Computed values

With r2SCAN ΔSCF, we obtain for the O atom (of those within 4 Å) whose 1s level changes most at an O vacancy (charge +2) in amorphous InGaZnO4 of low density (5.53 g/cm³) (remark: not checked against measurements; a learned potential made the glass; some sites include a lasting rearrangement of the glass) a site-to-site variation (1σ) in the O 1s core-level shift across 32 sites of 0.58 eV. With HSE06 ΔSCF on r2SCAN geometries, we obtain for the O atom (of those within 4 Å) whose 1s level changes most at an O vacancy holding one H (charge -1; with two electrons trapped on metals) in a-InGaZnO (In:Ga:Zn = 1:1:2) (remark: not checked against measurements; a learned potential made the glass; most sites may ionize in a larger cell; most sites include a lasting rearrangement of the glass; most sites are probably less stable than at charge +1) a site-to-site variation (1σ) in the O 1s core-level shift across 13 sites of 0.68 eV.